DFT results

DFT-HSE06 gives the (010) facet of Al2FeLiO6 (space group C2/m) (16.8 Å thick film) (remark: not the ground state) a surface energy per unit area of 1.42 J/m^2.
MACE-MPA-0 (machine-learned potential) gives the (10-10) facet of Sn2Ca6O (space group P-3m1) (11.9 Å thick film) a surface energy per unit area of 0.68 J/m^2.
HSEsol predicts that the (100) facet of CoHf2Ge2 (space group P4/mbm) (9.3 Å thick film) (remark: doubtful: it includes the strain energy of another functional's geometry) has a surface energy per unit area of 2.04 J/m^2.
r²SCAN+SOC gives the (110) facet of InIrY2 (space group P4/mmm) (7.3 Å thick film) (remark: doubtful: it includes the strain energy of another functional's geometry) a surface energy per unit area of 1.13 J/m^2.
optPBE-vdW gives the (100) facet of Zn3Mg2S4Se (space group I-4m2) (5.8 Å thick film) (remark: doubtful: it includes the strain energy of another functional's geometry) a surface energy per unit area of 0.63 J/m^2.
DFT (LDA) predicts that the (11-20) facet of BaSiF6 (space group R-3m) (7.2 Å thick film) (remark: doubtful: it includes the strain energy of another functional's geometry) has a surface energy per unit area of 0.49 J/m^2.
DFT-HSE06 predicts that the (10-11) surface of CoCu (space group R-3m) (8.5 Å film) (remark: doubtful: it includes the strain energy of another functional's geometry) has a surface energy per unit area of 1.56 J/m^2.
DFT-r2SCAN gives the (110) facet of SnZrS4 (space group Imma) (7.7 Å thick film) a surface energy per unit area of 0.43 J/m^2.
WC predicts that the (100) facet of CdPb4S3Se2 (space group I4mm) (6.3 Å thick film) (remark: doubtful: it includes the strain energy of another functional's geometry) has a surface energy per unit area of 0.57 J/m^2.
HISS predicts that the (11-20) facet of AlRu4Ta2Ti (space group R-3m) (10.9 Å thick film) (remark: doubtful: it includes the strain energy of another functional's geometry) has a surface energy per unit area of 2.93 J/m^2.
EAM (force field) predicts that the (110) surface of FePt4Pd (space group P4/mmm) (7.7 Å film) has a surface energy per unit area of 2.33 J/m^2.
r²SCAN+rVV10 predicts that the (110) surface of NiCu3 (space group P4/mmm) (7.1 Å film) has a surface energy per unit area of 2.27 J/m^2.
r²SCAN+SOC predicts that the (100) surface of BaAu3Ge (space group I4mm) (11.9 Å film) (remark: doubtful: it includes the strain energy of another functional's geometry) has a surface energy per unit area of 0.72 J/m^2.
HISS+SOC gives the (11-20) facet of HgP2 (space group Cm) (6.7 Å thick film) (remark: doubtful: it includes the strain energy of another functional's geometry) a surface energy per unit area of 0.32 J/m^2.
PBEsol+D3(BJ) gives the (010) surface of LiCN (space group Pnma) (9.1 Å film) (remark: doubtful: it includes the strain energy of another functional's geometry) a surface energy per unit area of 0.29 J/m^2.
DFT-PBEsol predicts that the (100) facet of Ga3In2As2Sb3 (space group Imm2) (8.6 Å thick film) has a surface energy per unit area of 0.52 J/m^2.
DFT-HSE06 gives the (100) facet of VZn2O4 (space group C2/m) (10.2 Å thick film) (remark: doubtful: it includes the strain energy of another functional's geometry) a surface energy per unit area of 0.51 J/m^2.
PET-OMAD-S (machine-learned potential) gives the (110) facet of Sn2AuPd8 (space group C2/m) (7.8 Å thick film) a surface energy per unit area of 1.54 J/m^2.
r²SCAN+rVV10 gives the (110) facet of AlWTi2 (space group P4/mmm) (4.6 Å thick film) a surface energy per unit area of 2.57 J/m^2.
rev-vdW-DF2 gives the (010) facet of AuPd6Sb2 (space group C2/m) (4.1 Å thick film) (remark: doubtful: it includes the strain energy of another functional's geometry) a surface energy per unit area of 1.22 J/m^2.
DFT-PBEsol gives the (0001) facet of Sn2Ti6O (space group P-3m1) (4.7 Å thick film) a surface energy per unit area of 1.94 J/m^2.
DFT-HSE06 gives the (001) facet of FeNi (space group I4_1/amd) (12.4 Å thick film) (remark: doubtful: it includes the strain energy of another functional's geometry) a surface energy per unit area of 1.89 J/m^2.
DFT-HSE06 predicts that the (100) surface of RuNbO4 (space group P-421m) (4.8 Å film) has a surface energy per unit area of 1.22 J/m^2.
AM05 gives the (110) surface of Fe6PtPdNi2 (space group P4mm) (3.7 Å film) (remark: doubtful: it includes the strain energy of another functional's geometry) a surface energy per unit area of 2.69 J/m^2.
DFT-HSE06 predicts that the (11-20) surface of Ca4PdAu2Ag (space group R-3m) (5.0 Å film) (remark: doubtful: it includes the strain energy of another functional's geometry) has a surface energy per unit area of 0.56 J/m^2.
GAM gives the (110) facet of ZnCd2Se3 (space group Cmc2_1) (12.3 Å thick film) (remark: doubtful: it includes the strain energy of another functional's geometry) a surface energy per unit area of 0.23 J/m^2.
DFT-PBEsol gives the (010) surface of Fe2P2O7 (space group P21/c) (14.7 Å film) a surface energy per unit area of 0.56 J/m^2.
PET-OMat-S (machine-learned potential) predicts that the (10-10) facet of FeTiP (space group P-62m) (15.3 Å thick film) has a surface energy per unit area of 2.33 J/m^2.
PET-OMat-S (machine-learned potential) gives the (110) facet of In2TaTi3 (space group P4/mmm) (4.6 Å thick film) a surface energy per unit area of 1.45 J/m^2.
PET-OMAD-S (machine-learned potential) predicts that the (100) surface of SrCa2Zn2 (space group I4/mmm) (9.8 Å film) has a surface energy per unit area of 0.41 J/m^2.
DFT-HSE06 predicts that the (10-10) surface of YbPdPb (space group P-62m) (6.8 Å film) (remark: doubtful: it includes the strain energy of another functional's geometry) has a surface energy per unit area of 0.87 J/m^2.
PET-OMat-S (machine-learned potential) gives the (11-20) facet of SnInCu (space group R-3m) (4.5 Å thick film) a surface energy per unit area of 0.52 J/m^2.